DFT results

## ordered Sn0.5Ge0.5O2 in Cmmm, neutral missing Ge atom (v_{Ge}), supercell size: 24 atoms
DFT-LDA results
net μ_spin per cell: 3.974 μB
largest on-site spin moment: 0.343 μB

## Pb3S2Se in I4/mmm, neutral missing Pb atom (v_{Pb}) (next to 5 S and 1 Se), relative to the pure elements, supercell of 30 atoms
DFT (PBE) results
remark: doubtful
formation energy: 1.99 eV

## 4H-Ge in P63/mmc, (0001) facet, H-capped slab of thickness 13.3 Å
DFT (PBE) results
ionisation energy: 4.37 eV

## VScBr6 in P-31m, Ti on the Sc site (Ti_{Sc}), site fraction 1/6
rVV10 results
remark: doubtful
electronic DOS in a window of about ±0.4 eV centered on the Fermi energy: 0.438 states/eV per atom
spin polarisation near the Fermi level: 92.79 %

## NiCoSi in Pnma, (001) facet, d_slab = 10.5 Å
DFT (PBEsol) results
calculated band gap: 0.00 eV

## InAl2As2P in P3m1, neutral In-on-P antisite, 54-atom cell, from the pure elements
PET-OMat-S (machine-learned potential) results
formation energy: 2.99 eV

## MoWS2Te2 in P-6m2, Ta on the Mo site (Ta_{Mo}), site fraction 1/4
PBE+D3(BJ) results
calculated largest gap near EF: 0.399 eV
calculated E_LUMO − E_HOMO: 0.000 eV

## rock-salt InN, (110) facet, d_slab = 6.6 Å
DFT (PBEsol) results
work function φ: 4.57 eV

## zinc-blende InP in F-43m, (110) surface, 6.2 Å film
WC results
remark: doubtful: it includes the strain energy of another functional's geometry
γ_surf: 0.73 J m⁻²
experimental value: surface energy 0.86 J/m² (single crystal, (110) face, indentation bend fracture)

## Ga4AlAs5 in I-4, (100) surface, 13.6 Å film
PET-MAD-S 1.6+D3(BJ) (machine-learned potential) results
γ_surf: 1.31 J m⁻²

## Zn2Cd3In3 in P1
DFT (PBEsol) results
lattice parameter a: 4.451 Å
unit-cell parameter b: 5.567 Å
unit-cell edge length c: 7.421 Å
ρ_calc: 7.930 g/cm^3
average nearest-neighbour interatomic distance: 2.853 Å
average distance from Zn to its 12 nearest neighbors: 3.131 Å

## YSi2TaO8 in I-4m2, neutral missing Si atom (v_{Si}) (site 1 of 2), supercell size: 36 atoms
DFT (PBE) results
average displacement of first-nearest-neighbor atoms away from the defect site: -0.253 Å
largest displacement of a host atom: 0.536 Å

## ScCdInO4 in R3m
r2SCAN meta-GGA results
lattice parameter a: 3.458 Å
unit-cell edge length c: 27.83 Å

## orthorhombic NiTiSi in Pnma
MS2 results
electronic DOS in a window of about ±0.4 eV centered on the Fermi energy: 0.493 states/eV per atom

## ordered PdAs0.5P1.5 in P1
WC results
remark: doubtful: it includes the strain energy of another functional's geometry
formation energy per atom: -0.41 eV/atom

## HfSnO4 in Cmmm, (100) surface, 10.2 Å film
CHGNet 0.3.0 (machine-learned potential) results
γ_surf: 0.88 J m⁻²

## Ge2As2Te5 in P-3m1, Br on the Te site (Br_{Te}) (next to 6 Ge), site fraction 1/20
rev-vdW-DF2 results
lattice parameter a: 4.160 Å
unit-cell edge length c: 16.54 Å
mean distance between the dopant and its 6 nearest neighbours: 3.056 Å
per-atom volume change ΔV/V0: -0.147 %

## Sb2Se3 in Pnma, sheet, 2 layers
rSCAN results
hole conductivity effective mass (directional harmonic mean): 0.718 m_e

## ordered Hg0.2Zn0.8Te in R3m
MACE-MPA-0+D3(BJ) (machine-learned potential) results
B0: 50 GPa

## In3Se2S in Cm, 2D sheet, 1-layer
DFT-LDA results
remark: doubtful
ionisation energy: 5.99 eV

## Sn2TiS6, Sb on the Sn site (Sb_{Sn}) in a sheet, site fraction 1/6
SCAN results
work function φ: 6.12 eV

## NbRuO4 in Cmmm, (100) facet, d_slab = 13.0 Å
DFT (PBEsol) results
calculated band gap: 0.00 eV

## Ti2HfN3 in I4/mmm, (110) facet, d_slab = 4.3 Å
AM05 results
electronic DOS in a window of about ±0.2 eV centered on the Fermi energy: 0.390 states/eV per atom

## hexagonal La2O3
PBE0@PBE results
remark: doubtful
calculated band gap: 6.54 eV
experimental value: band gap 6.0 eV (approximate)

## TiGeSi in C2/c
DFT (PBE) results
formation energy per atom: -0.47 eV/atom

## Al6Se5S, sheet
PBE0@PBE results
ionisation energy: 6.81 eV

## BiBr in C2/m
PBE+D3(BJ) results
cell volume per atom: 34.4 Å³/atom

## normal spinel SnMg2O4, neutral missing Mg atom (v_{Mg}), supercell size: 28 atoms
DFT (PBEsol) results
average displacement of first-nearest-neighbor atoms away from the defect site: 0.164 Å
largest displacement of a host atom: 0.198 Å

## In3N2As in Imm2, (100) facet, d_slab = 3.7 Å
DFT (PBEsol) results
average nearest-neighbour interatomic distance: 2.152 Å
vertical distance between the film's topmost and bottommost nuclei: 3.851 Å
shortest interatomic distance d_min: 2.063 Å

## ordered TiSi0.5Ge0.5 in Pm, neutral missing Si atom (v_{Si}) (site 4 of 4), supercell size: 32 atoms
r2SCAN meta-GGA results
electronic DOS in a window of about ±0.4 eV centered on the Fermi energy: 0.587 states/eV per atom

## Al2NiPt in P21, (100) facet, d_slab = 14.2 Å
r2SCAN+rVV10 results
electronic DOS in a window of about ±0.2 eV centered on the Fermi energy: 0.271 states/eV per atom

## BeO in P42/mnm
r2SCAN meta-GGA results
calculated band gap: 8.05 eV
experimental value: BeO (P63mc): band gap 10.6 eV